Calculated properties

Q: What does r2SCAN+D3(BJ) give for Si_As in AsP (P2₁/m, monoclinic) (1 in 16)?
A: The DOS within ~0.4 eV of EF is 0.118 states/eV per atom.